Simulation summary

rhombohedral AlInGa₂S₆ [R3, #146] was studied in HSEsol (remark: doubtful: it includes the strain energy of another functional's geometry), where its E_mix (ref. InGaS₃ and AlGaS₃, both R3c) equals 1.716 meV/atom.